Pd2As in Cmc21, under biaxial strain of +1.5% in the (001) plane
functional: DFT (r2SCAN)
longest As bond length in the first coordination shell: 3.017 Å
relative change in the (001) interplanar spacing: -1.458 %

RuCoNiGe6 in P3m1, on the lattice of RuCoNiSi6
functional: DFT-PBEsol
average nearest-neighbor distance: 2.316 Å
average distance from the Ge site to the atoms in its nearest-neighbour shell: 2.537 Å

CsSrWNbO6 in F-43m
functional: DFT (r2SCAN)
mass per unit volume: 7.399 g/cm3
average nearest-neighbor distance: 2.176 Å
unit cell dimension a: 8.106 Å
⟨d⟩ from the Cs site to its 12 NNs: 2.866 Å

LiInTe2 in I4/mcm
functional: DFT-PBEsol
average electron effective mass: 0.21 m_e